At the r2SCAN meta-GGA level, Bi<sub>2</sub>Mg<sub>4</sub>O (I4/mmm, #139) shows a calculated bandgap of 0.24 eV.